Computed values

gas-phase protolysis TaH3Cp2 + CH3CH2OH → TaH3(CH3CH2O)Cp + CpH | ωB97X-D3(BJ) | length of the new tantalum–oxygen bond in the first reaction product 1.87 Å | Mayer bond order of the new Ta-O bond in the first product 1.16 | Ta Hirshfeld charge (first product) 0.41 e | distance between the newly bonded H and C atoms in the second product 1.11 Å | Mayer bond order between the newly bonded H and C atoms in the second product 0.92
fourth transition state in the aqueous cleavage of the Ta-O bond of TaO(OH)2-OTaO(OH)2 (a cluster model of Ta2O5) by oxalic acid, 3 further explicit waters, etchant at 1 mol/L, a path on which the metal first binds the new group; at this point: Ta-O breaks | B3LYP-D4/C-PCM | d(Ta–O) for the bond to the leaving group 3.148 Å | magnitude of the imaginary vibrational frequency 61 1/cm